{"compound": "Pd₂Ba₅O₉", "space_group": "P321", "method": "r²SCAN", "ΔH_f [eV per atom]": -2.13}
{"compound": "KIBr₆", "space_group": "P1", "method": "r2SCAN+rVV10", "ΔH_f [eV per atom]": -0.51}
{"compound": "Cu2GeF8", "space_group": "C2/m", "method": "r2SCAN+U+rVV10", "ΔH_f [eV per atom]": -2.16}
{"compound": "Ag2Te", "space_group": "P212121", "experimental value": "Ag2Te (P21/c): formation enthalpy -37.2 kJ/mol, or -0.129 eV/atom (298 K)", "method": "r²SCAN", "ΔH_f [eV per atom]": -0.10}